Calculated properties

compound & theory & remark & result \\
\hline
amorphous silicon aluminum oxide (Al/(Si+Al) = 0.36) & r²SCAN+rVV10 & a learned potential made the glass & material density 2.393 g/cm³; Young modulus 79.6 GPa; mean cationic coordination number ⟨CN⟩ 4.05; mean nearest-neighbour bond distance 1.673 Å; ΔE$_f$ -3.00 eV atom⁻¹ \\
amorphous S-As-Ge (24 at.% As and 20 at.% Ge, balance S) & HSE06 & a learned potential made the glass & calculated band gap excluding tail states 2.74 eV \\
amorphous gallium tantalum hafnium oxide (Ta/(Ga+Ta+Hf) = 0.33, Hf/(Ga+Ta+Hf) = 0.28) & r²SCAN+rVV10 & a learned potential made the glass & material density 7.283 g/cm³; Young modulus 109 GPa; mean cationic coordination number ⟨CN⟩ 5.46; mean nearest-neighbour bond distance 1.987 Å; ΔE$_f$ -2.87 eV atom⁻¹ \\
amorphous As-S-Se (33 at.% S and 29 at.% Se, balance As) & r2SCAN & a learned potential made the glass & ε(0) 9.41 \\
amorphous silicon phosphorus potassium oxide (P/(Si+P+K) = 0.3, K/(Si+P+K) = 0.2) & r²SCAN with HSE06's shift & a learned potential made the glass & calculated Tauc-plot optical bandgap 7.05 eV; refractive index at 633 nm 1.483 \\
amorphous Si$_{0.34}$C$_{0.3}$N$_{0.36}$:H (50 at.% H, ρ = 2.217 g/cm³) & r²SCAN with HSE06's shift & a learned potential made the glass; this method failed a lab check: refractive index & refractive index at 633 nm 1.945 \\
amorphous Ga30Ge20Se50 & r²SCAN+rVV10 & a learned potential made the glass & material density 4.896 g/cm³; Young modulus 43.5 GPa; mean coordination number (MCN) 3.31; mean nearest-neighbour bond distance 2.475 Å; ΔE$_f$ -0.391 eV atom⁻¹ \\
amorphous zinc germanium tungsten magnesium oxide (Ge/(Zn+Ge+W+Mg) = 0.25, W/(Zn+Ge+W+Mg) = 0.2, Mg/(Zn+Ge+W+Mg) = 0.05) & r²SCAN with HSE06's shift & a learned potential made the glass & calculated Tauc-plot optical bandgap 4.17 eV; refractive index at 633 nm 1.853 \\
amorphous titanium niobium oxide (Ti$_{0.89}$Nb$_{0.11}$O$_{2.055}$) & r2SCAN & a learned potential made the glass & ε(0) 33.6 \\
amorphous Si$_{0.345}$C$_{0.19}$N$_{0.466}$:H (42 at.% H, ρ = 1.879 g/cm³) & r²SCAN with HSE06's shift & a learned potential made the glass; this method failed a lab check: refractive index & refractive index at 633 nm 1.772 \\
amorphous boron aluminum oxide (B$_{0.52}$Al$_{0.48}$O$_{1.5}$) & r²SCAN+rVV10 & a learned potential made the glass & material density 2.496 g/cm³; Young modulus 87.2 GPa; mean cationic coordination number ⟨CN⟩ 3.79; mean nearest-neighbour bond distance 1.627 Å; ΔE$_f$ -2.83 eV atom⁻¹ \\
amorphous Se-Sb-Ge-Te (22 at.% Sb, 15 at.% Ge and 13 at.% Te, balance Se) & r²SCAN+rVV10 & a learned potential made the glass & material density 4.896 g/cm³; Young modulus 17.2 GPa; mean coordination number (MCN) 2.57; mean nearest-neighbour bond distance 2.566 Å; ΔE$_f$ -0.155 eV atom⁻¹ \\
amorphous SiYAlON (17.2 at.% Si, 13.7 at.% Y, 8.2 at.% Al, 48.8 at.% O and 12.2 at.% N) & r²SCAN+rVV10 & a learned potential made the glass & material density 3.776 g/cm³; Young modulus 115 GPa; mean cationic coordination number ⟨CN⟩ 5.00; mean nearest-neighbour bond distance 2.013 Å; ΔE$_f$ -2.94 eV atom⁻¹ \\
amorphous GeTeSe (atomic ratio Ge:Te:Se = 25:25:50) & r²SCAN with HSE06's shift & a learned potential made the glass & refractive index at 1550 nm 2.930 \\
amorphous C at 2.799 g/cm³ & r²SCAN+rVV10 & a learned potential made the glass & Young modulus 517 GPa; mean coordination number (MCN) 3.36; mean nearest-neighbour bond distance 1.490 Å; ΔE$_f$ 0.635 eV atom⁻¹; pressure 3.1 GPa \\
amorphous Si$_{0.611}$C$_{0.084}$N$_{0.305}$:H (5 at.% H, ρ = 2.353 g/cm³) & r²SCAN with HSE06's shift & a learned potential made the glass; this method failed a lab check: refractive index & refractive index at 633 nm 2.870 \\
amorphous Co-B-Fe-Si (23 at.% B, 20 at.% Fe and 5 at.% Si, balance Co) & r2SCAN & a learned potential made the glass & material density 7.756 g/cm³; mean coordination number (MCN) 12.1; mean nearest-neighbour bond distance 2.405 Å; ΔE$_f$ -0.0417 eV atom⁻¹ \\
amorphous Te-Se-Ge (36 at.% Se and 25 at.% Ge, balance Te) & r2SCAN & a learned potential made the glass & ε(0) 13.4 \\
amorphous Zn56Ge28Sn11Al5 oxide & r²SCAN with HSE06's shift & a learned potential made the glass & refractive index at 633 nm 1.913 \\
amorphous zinc germanium indium oxide (Ge/(Zn+Ge+In) = 0.24, In/(Zn+Ge+In) = 0.08) & r2SCAN & a learned potential made the glass & ε(0) 11.5 \\
amorphous silicon aluminum yttrium oxide (Al/(Si+Al+Y) = 0.405, Y/(Si+Al+Y) = 0.05) & HSE06 & a learned potential made the glass & calculated E$_g$ including tail states 5.81 eV \\
amorphous titanium niobium bismuth oxide (Nb/(Ti+Nb+Bi) = 0.3, Bi/(Ti+Nb+Bi) = 0.14) & r2SCAN & a learned potential made the glass & ε(0) 28.8 \\
amorphous silicon lanthanum titanium oxide (La/(Si+La+Ti) = 0.25, Ti/(Si+La+Ti) = 0.25) & r2SCAN & a learned potential made the glass & ε(0) 12.2 \\
amorphous C-B-N (5 at.% B and 5 at.% N, balance C, ρ = 3.233 g/cm³) & r²SCAN+rVV10 & a learned potential made the glass & Young modulus 789 GPa; mean coordination number (MCN) 3.80; mean nearest-neighbour bond distance 1.530 Å; ΔE$_f$ 0.519 eV atom⁻¹; pressure 13 GPa \\